DFT results

- polar orthorhombic (Pca21) HfO2 with Ca on 3.12% of the cation sites and compensating vacancies on 1.56% of the O sites, clamped to the polar phase's (001) plane at +2% biaxial strain, in its own lowest orientation, one quasi-random Hf31CaO63 cell: r²SCAN+rVV10 effective coordination number of Ca 5.9, mean bond length of Ca 2.310 Å, effective coordination number of Hf 6.6, mean bond length of Hf 2.135 Å, effective coordination number of O 3.3, mean bond length of O 2.137 Å
- calcium-doped ZrO2 in the polar Pca2_1 phase, Ca on 3.12% of cation sites with compensating V_O on 1.56% of O sites, fully relaxed, single Zr31CaO63 SQS: r²SCAN+rVV10 effective coordination number of Ca 6.0, mean bond length of Ca 2.301 Å, effective coordination number of Zr 6.7, mean bond length of Zr 2.143 Å, effective coordination number of O 3.4, mean bond length of O 2.144 Å